| crystal | space group | case | theory | energy of cleavage [J/m2] |
|---|---|---|---|---|
| Sc2STe2 | Cm, No. 8 | 2D sheet, 2 layers | PET-OMat-S+D3(BJ) (machine-learned potential) | 0.42 |